Task: estimate the HSE12s result for the (100) surface plane of orthorhombic Ni3 V1 in Pmmn (slab thickness = 4.0 Å).
Answer: density of states within about 0.2 eV of the Fermi level 0.512 states/eV per atom

Task: estimate the GGA-PBEsol result for the (001) surface plane of orthorhombic Au2 Nb1 in Cmcm (slab thickness = 7.2 Å).
Answer: density of states within about 0.2 eV of the Fermi level 0.679 states/eV per atom

Q: What does HSE give for tetragonal In1 Rh8 in I4/mmm?
A: The density of states within about 0.2 eV of the Fermi level is 0.849 states/eV per atom.

Q: What does GGA-PBEsol give for the (110) surface plane of tetragonal Nb1 Sc2 Zn1 in P4/mmm (slab thickness = 6.5 Å)?
A: The density of states within about 0.2 eV of the Fermi level is 1.162 states/eV per atom.

Task: estimate the HSE12s result for the (10-10) surface plane of hexagonal Cu5 Si1 in P-62m (slab thickness = 7.6 Å) (remark: doubtful).
Answer: density of states within about 0.2 eV of the Fermi level 0.293 states/eV per atom

Task: estimate the WC result for the (110) surface plane of cubic Fe1 Si2 in Fm-3m (slab thickness = 5.7 Å).
Answer: density of states within about 0.2 eV of the Fermi level 0.703 states/eV per atom

Task: estimate the BEEF-vdW result for the (010) surface plane of orthorhombic Cu2 In1 Pt3 in Cmmm (slab thickness = 18.1 Å).
Answer: density of states within about 0.2 eV of the Fermi level 0.384 states/eV per atom

Task: estimate the rev-vdW-DF2 result for a (100) film of La2SnSe5 (about 12 Å thick (on the ordered crystal's own axes), with S for the outermost Se).
Answer: density of states within about 0.2 eV of the Fermi level 0.139 states/eV per atom

Task: estimate the GGA-PBEsol result for the (100) surface plane of tetragonal Ge2 Pd2 U1 in I4/mmm (slab thickness = 6.1 Å) (remark: not the ground state).
Answer: density of states within about 0.2 eV of the Fermi level 1.873 states/eV per atom and spin polarisation near the Fermi level 69.00 %

Task: estimate the vdW-DF-cx result for tetragonal As5 Sc4 Ti1 in I4/m.
Answer: density of states within about 0.2 eV of the Fermi level 0.335 states/eV per atom

Task: estimate the r2SCAN+rVV10+SOC result for the (001) surface plane of monoclinic Mo4 Ta1 Ti2 W2 in C2/m (slab thickness = 13.4 Å).
Answer: density of states within about 0.2 eV of the Fermi level 0.864 states/eV per atom

Task: estimate the r2SCAN-L result for the (001) surface of VP4 in C2/m (14.6 Å film).
Answer: density of states within about 0.2 eV of the Fermi level 0.351 states/eV per atom

Task: estimate the HSE result for the (11-20) surface plane of hexagonal C2 In1 P1 Ti4 in P-6m2 (slab thickness = 7.8 Å).
Answer: density of states within about 0.2 eV of the Fermi level 0.340 states/eV per atom

Task: estimate the r2SCAN+rVV10 result for the (110) surface plane of tetragonal Ga4 Ni1 Ti5 in P4/mmm (slab thickness = 5.9 Å) (remark: doubtful).
Answer: density of states within about 0.2 eV of the Fermi level 1.027 states/eV per atom

Q: What does r²SCAN give for the (0001) surface plane of rhombohedral Cu2 Mg4 Ni1 in R-3m (slab thickness = 21.0 Å)?
A: The density of states within about 0.2 eV of the Fermi level is 0.418 states/eV per atom.

Q: What does HISS give for a (100) film of PdAu4Ag3 (about 10 Å thick ({110} on the underlying tetragonal axes), with Li for the outermost Ag)?
A: The density of states within about 0.2 eV of the Fermi level is 0.226 states/eV per atom.

Task: estimate the TASK result for a (100) slab of Fe3 Ir1 (~8 Å thick ({0001} of the parent hexagonal lattice), outermost Fe replaced by Ru).
Answer: density of states within about 0.2 eV of the Fermi level 1.087 states/eV per atom, spin polarisation near the Fermi level 8.70 % and largest spin moment on one atom 2.789 μB

Task: estimate the r²SCAN result for a (110) slab of Co2 Mg1 Nb1 (~9 Å thick, outermost Co replaced by Rh).
Answer: density of states within about 0.2 eV of the Fermi level 0.694 states/eV per atom

Q: What does r²SCAN give for cubic Tl3 Yb1 in Pm-3m (remark: doubtful: two programs disagree under PBEsol)?
A: The density of states within about 0.2 eV of the Fermi level is 0.505 states/eV per atom and the mean Fermi velocity is 9.751 10⁵ m/s.

Q: What does DFT-LDA give for the (11-20) surface plane of rhombohedral Ni3 Pd1 in R-3m (slab thickness = 7.7 Å)?
A: The density of states within about 0.2 eV of the Fermi level is 1.793 states/eV per atom, the spin polarisation near the Fermi level is -78.61 % and the largest spin moment on one atom is 0.822 μB.

Task: estimate the TASK result for trigonal Ba2 Sr7 in P-3m1.
Answer: density of states within about 0.2 eV of the Fermi level 1.318 states/eV per atom

Task: estimate the HSE result for the (100) surface plane of tetragonal Cu5 Pd2 Rh1 in I4/mmm (slab thickness = 7.6 Å) (remark: doubtful).
Answer: density of states within about 0.2 eV of the Fermi level 0.341 states/eV per atom

Q: What does SCAN+rVV10 give for hexagonal As1 Hf1 Sb1 Zr1 in P-6m2?
A: The density of states within about 0.2 eV of the Fermi level is 0.258 states/eV per atom.

Q: What does r²SCAN give for the (110) surface of Co5GaAl4 in P4/mmm (6.0 Å film)?
A: The density of states within about 0.2 eV of the Fermi level is 0.732 states/eV per atom.